Formula; Symmetry; Method; Calculated band gap [eV]
cubic Ni₆Al₂B; Fm3̄m; r²SCAN; 0.00